Crystal; System; Theory; Remark; Interplanar distance from the film's interfacial cation layer to the nearest electrode plane [Å]; Electrode rumpling (first atomic layer) [Å]; Q_Bader/A of the electrode's nearer half [e/nm²]; Average atoms-in-molecules (AIM) charge q(O) of the film's outermost oxygen [e]; Greatest out-of-plane protrusion of the film's O atoms past its interfacial cation layer [Å]
Mo/o-ZrO2/Mo stack in short circuit ((001)-oriented Pca2_1 film, (110)-oriented metal); 8 cation planes thick, bcc Mo strained to fit the film, abrupt single-domain model, polarization counted from cubic fluorite, with 1/2 O removed for each outermost cation at its top interface, polarized toward the top interface, at the interface that the polarization points away from; r²SCAN+rVV10; not checked against measurements; 2.78; 0.28; 3.01; -1.25; 1.49